Calculated properties

orthorhombic germanium selenide, substitutional Re impurity at the Ge site; DD-RSH-CAM (remark: this charge state isn't settled); r_min(Re–Ge), charge state q = -2: 2.43 Å; off-centre displacement of the Re atom at charge -2: 0.95 Å